Calculated properties

- amorphous InGaZnO4 (a-InGaZnO4), O atom (bonded to 1 In and 2 Ga; 3.20 Å from the defect) at an O vacancy holding one H (charge -1; as H on metal; the missing O was bonded to 2 In and 1 Ga; nearest metals Ga at 2.1 Å, Ga at 2.3 Å, In at 2.6 Å, In at 2.8 Å and In at 3.5 Å): HSE06 on r2SCAN geometries (remark: such values missed their lab check; a learned potential made the glass; it may ionize in a larger cell; metals trap two of the electrons, and in HSE06 such forms are almost never as stable as charge +1) oxygen-17 quadrupolar coupling C_Q 4.36 MHz